Computed values

## GeCl₄ on a Si(100)-(2×1) slab whose dimers each hold one OH and one H, with all OH on the same side of the row, associative (non-dissociative) adsorption at 0.85 nm⁻²
r2SCAN+rVV10 results
remark: the clean slab may have lower forms; at best metastable, as a reacted form is lower in r2SCAN+rVV10
d_min(Cl_ads···H_surf), nonbonded: 2.61 Å
largest change in Ge-Cl bond length on adsorption: 0.015 Å